DFT results

When BaPd2Ga (space group R-3m, #166) is calculated with GGA-PBEsol, the c13 is 33.85 GPa, the c33 is 82.51 GPa, the c44 is 13.95 GPa, the direction-averaged ω_p is 4.522 eV, the free-carrier plasma energy in the ab plane is 5.238 eV and the orientationally averaged ρλ figure of merit is 14.18 10⁻¹⁶ Ω m². When MgCd2Se2Te (space group Imm2, #44) is calculated with GGA-PBEsol, the lowest zone-center optical phonon frequency (negative if imaginary) is 41.72 cm^-1. When 2H-WSe2 ((0001)-plane biaxial strain: +3%) is calculated with r²SCAN+rVV10, the lattice parameter a is 3.399 Å, the cell length c is 12.98 Å, the mass density is 8.743 g/cm^3, the ⟨d_NN⟩ is 2.552 Å, the distance from selenium to the closest atom in its first coordination shell is 2.552 Å and the distance from Se to its farthest first-shell neighbor is 2.552 Å. Experimentally, unstrained WSe2 (2H, P63/mmc) has a = 3.286 Å. Experimentally, unstrained WSe2 (hexagonal, P63/mmc) has a density of 9 g/cm³. When Ta2NbRu6Pt3 (space group C2/m, #12) (at 4 GPa) is calculated with HSEsol, the density of states N(E) averaged over approximately E_F ± 0.4 eV is 0.458 states/eV per atom. When SnSi3 (space group R3m, #160) ((0001)-plane biaxial strain: -0.8%) is calculated with SevenNet-l3i5 (machine-learned potential), the volume is 24 A^3/atom. When L12 Ni3Pd is calculated with r²SCAN, the lowest zone-center optical phonon frequency (negative if imaginary) is 164.9 cm^-1. We ran r²SCAN+rVV10 on TiSO (space group P2_12_12, #18) (remark: without LO-TO splitting) and found that its highest optical phonon frequency at Γ is 591 cm^-1. We ran GGA-PBEsol on Mg2CdZnO4 (space group R-3m, #166) and found that its electron effective mass m* is 0.25 m0.